With DFT (r2SCAN), we obtain for Nb4W3Mo4 (space group C2/m) a reflectance (450 nm) of 60 %, a reflectance (550 nm) of 57 %, a reflectance (633 nm) of 60 % and a reflectance (650 nm) of 61 %. With DFT (r2SCAN), we obtain for ZrTi5Fe6 (space group Cmmm) a reflectance (450 nm) of 59 %, a reflectance (550 nm) of 58 %, a reflectance (633 nm) of 58 % and a reflectance (650 nm) of 58 %. With r²SCAN+rVV10, we obtain for Cu2SiTe4 (space group I-42m) a reflectance (450 nm) of 20 %, a reflectance (550 nm) of 18 %, a reflectance (633 nm) of 13 % and a reflectance (650 nm) of 13 %. With DFT (r2SCAN), we obtain for YZr3Ru4 (space group R-3m) a reflectance (450 nm) of 47 %, a reflectance (550 nm) of 47 %, a reflectance (633 nm) of 53 % and a reflectance (650 nm) of 54 %. With DFT (r2SCAN), we obtain for La2MgZn4Ge3 (space group P-4m2) a reflectance (450 nm) of 54 %, a reflectance (550 nm) of 55 %, a reflectance (633 nm) of 51 % and a reflectance (650 nm) of 51 %. With DFT (r2SCAN), we obtain for LaRhZnSi2 (space group I-4m2) a reflectance (450 nm) of 48 %, a reflectance (550 nm) of 47 %, a reflectance (633 nm) of 46 % and a reflectance (650 nm) of 47 %. With r²SCAN+rVV10, we obtain for AgInSbSe4 (space group Imma) a reflectance (450 nm) of 39 %, a reflectance (550 nm) of 34 %, a reflectance (633 nm) of 31 % and a reflectance (650 nm) of 31 %. Calculations on YRuSn2 (space group Cmcm) with DFT (r2SCAN) yield a reflectance (450 nm) of 48 %, a reflectance (550 nm) of 46 %, a reflectance (633 nm) of 47 % and a reflectance (650 nm) of 48 %.